When few-layer MoS$_2$ (N = 4, stacking order AbA BcB CbC AcA) (anion positions in capital letters, lowest atomic plane first) is calculated with rev-vdW-DF2 (remark: not checked against measurements), the unit-cell parameter frozen at the single-layer value is 3.163 Å, the interlayer adhesion energy per interface is 22.70 meV/Å², the potential step (top vacuum minus bottom vacuum) is 0.0 mV and the P_2D (out of plane, positive upward) is 0.000 pC/m.